First-principles data

crystal, symmetry, theory, result
K2AgSb (potassium silver antimonide), Cmcm, r²SCAN+rVV10, elastic constant (C11) 42.1 GPa; elastic constant (C12) 9.5 GPa; elastic constant (C13) 6.8 GPa; elastic constant (C22) 39.7 GPa; elastic constant (C23) 20.5 GPa; elastic constant (C33) 35.6 GPa
ZrBr (zirconium bromide), R-3m, r²SCAN+rVV10, elastic constant (C11) 98.5 GPa; elastic constant (C12) 62.8 GPa; elastic constant (C13) 12.0 GPa; elastic constant (C33) 52.5 GPa; elastic constant (C44) 9.5 GPa; elastic constant (C14) -0.9 GPa
C1 La6 Te5, C2/m, r²SCAN+rVV10, elastic constant (C11) 100 GPa; elastic constant (C12) 35.4 GPa; elastic constant (C13) 48.6 GPa; elastic constant (C22) 99.3 GPa; elastic constant (C23) 46.8 GPa; elastic constant (C33) 83.5 GPa
BaRh4As12 (barium rhodium arsenide), Im-3, r2SCAN, elastic constant (C11) 224 GPa; elastic constant (C12) 65.8 GPa; elastic constant (C44) 65.8 GPa